{"formula": "an interstitial O2 molecule in amorphous In-Ga oxide (In:Ga = 1:5)", "case": "at a site beside a void where it rests at charge 0 as a triplet O2 molecule, with O bonded to no metal, and O bonded to no metal", "xc": "hybrid DFT (HSE06)", "remark": "a learned potential made the glass; not checked against measurements, and a related check on crystals missed; one site in one model", "effective correlation energy U [eV]": 0.72}